Simulation summary

- O in place of N in a stack of (010) monoclinic HfO2 between (001) TiN electrodes, at interface 1 in the electrode's terminating plane, bound to 5 Ti, defect density 9.4×10¹³ per cm²: PBEsol (remark: one site in one model; not checked against measurements) formation energy with EF at the electrode Fermi level, relative to O2 and N2 molecules -2.08 eV